DFT results

r2SCAN predicts that InPO4·2H2O (P21/c) has a valence-band hole effective mass at an angle of 2° to a of 7.4 m₀, a b-axis hole mass m$_{h}$,b of 24 m₀ and a hole effective mass at 2° from the normal to the ab plane of 37 m₀.
r2SCAN predicts that ZnCdMg$_{30}$O$_{32}$ (P4/mmm) has a valence-band hole effective mass within the ab plane of 12 m₀ and a hole eff. mass (c direction) of 0.64 m₀.
r2SCAN predicts that Cu$_{2}$BaSiSeS$_{3}$ (P1) has a hole effective mass at 8° from the normal to the bc plane of 0.74 m₀, a m$_{h}$* (6° from b) of 2.1 m₀ and a hole effective mass at 12° from the normal to the ab plane of 4.0 m₀.
r2SCAN+rVV10 gives C28H26N4NiS4 (P-1) a hole mass along the a-axis of 4.4 m₀.